PET-MAD-S 1.6 (machine-learned potential) run on tetragonal In2GaSb3 (#119) finished: average volume per atom = 32.9 A^3/atom